Ba-Au-Bi compound BaAu₄Bi in F4̄3m, no. 216 by r²SCAN → ε″ (interband, 0.5 eV) 4.8, ε″ (interband, 0.75 eV) 27, ε″ (interband, 1 eV) 16, ε″ (interband, 1.25 eV) 38, ε″ (interband, 1.5 eV) 34, ε″ (interband, 2 eV) 26
Mg-Ga-Al compound Mg₃Ga₄Al₄ in Immm, no. 71 by r²SCAN → ΔE_f -0.03 eV/atom